GeO4Sn (space group P2/c) by DFT (PBE) → shortest center-to-vertex distance in the Ge coordination polyhedron 1.885 Å, d_max from Ge to its first coordination shell 1.961 Å
B2 RhY by DFT (PBE) (remark: doubtful) → DOS near E_F (about ±0.2 eV) 0.548 states/eV per atom, mean Fermi speed 4.820 10⁵ m/s
Ta3Nb3C2As4 (space group P-3m1) by MACE-MPA-0 (machine-learned potential) → C44 50.62 GPa, Poisson's ratio (Hill) 0.374, longitudinal wave velocity of the polycrystalline aggregate 4.847 km/s, transverse sound velocity v_t of the polycrystalline aggregate 2.171 km/s, θ_D from elastic constants 292.4 K
Na2Li2TeSe3 (space group P3m1), at 1.5 GPa by DFT (r2SCAN) → atomic volume 22.7 Å3/atom
ReSb4 (space group P-1), (100) in-plane biaxial strain of +1% by PET-OMat-S (machine-learned potential) → atomic volume 27.5 Å3/atom
IrNiY2 (space group Fm-3m) by DFT (PBEsol) → atomic volume 19.0 Å3/atom
GaAlP2 (space group R3m), at 3 GPa by DFT (PBEsol) → atomic volume 19.6 Å3/atom
EuPdPtAs2 (space group P4/nmm) by SevenNet-0 (machine-learned potential) → atomic volume 20.0 Å3/atom
Mg3ZnO4 (space group C2/m), C2/m order with 46% unlike pairs by DFT (LDA) → atomic volume 9.2 Å3/atom
Al2SeS (space group P-6m2) by PBE+D3(BJ) → ΔH_f -0.78 eV atom⁻¹
BiO6Sr2V (space group P4/mmm) by MACE-MPA-0 (machine-learned potential) (remark: not the ground state) → bulk modulus 123 GPa
HfN2W (space group P-6m2), -3% axial strain in the [1-100] direction by DFT (PBE) → DOS near E_F (about ±0.2 eV) 0.360 states/eV per atom
Nb2S5 (space group I4/mmm) by PET-OMAD-S (machine-learned potential) → atomic volume 33.7 Å3/atom
Ge3Si11 (space group R3m), +0.5% axial strain in the [0001] direction by GFN1-xTB (tight binding) → harmonic average of the effective mass of holes over crystal directions 0.235 m₀, elastic strain energy 0.233 meV atom⁻¹, uniaxial stress σ (positive in tension) 0.666 GPa
defect chalcopyrite Al2HgTe4, at 4 GPa by DFT (PBEsol) → harmonic average of the effective mass of holes over crystal directions 0.217 m₀
Ti3VS8 (space group P2/m) by DFT (LDA) → DOS near E_F (about ±0.4 eV) 0.425 states/eV per atom, DOS spin polarization near E_F 3.87 %, largest local magnetic moment (spin contribution) 0.131 μ_B